DFT results

According to r2SCAN, Nb2Se (space group C2/m) has an elongation of the Wulff shape of 1.63, a Wulff shape flatness of 1.39, a fraction of the Wulff shape covered by the predominant {hkl} family of 43 %, a Wulff-shape surface energy Σγ_hkl A_hkl/ΣA_hkl of 1.013 J/m^2, an E_f of a 5 nm nanoparticle of -0.449 eV per atom and an equilibrium crystal shape (ECS) sphericity Ψ of 0.83.
According to r2SCAN, LiPd7As2 (space group I4/mmm) has a bulk modulus B of 138 GPa.